Simulation summary

Within ωB97M-V//ωB97X-D3(BJ), gaseous Nb(SiMe3)Cl3 (name: trichloro(trimethylsilyl)niobium) (remark: not checked against measurements; a ground state's spin is unsure) is found to have an adiabatic ionisation energy of 7.20 eV. Within CCSD(T)//ωB97X-D3(BJ), gaseous HfF4(CO) (name: carbonyltetrafluorohafnium) (remark: not checked against measurements; DFT may falsely share the charge between the ion's pieces) is found to have an adiabatic IP (cation fragments into a weakly bound complex) of 12.49 eV.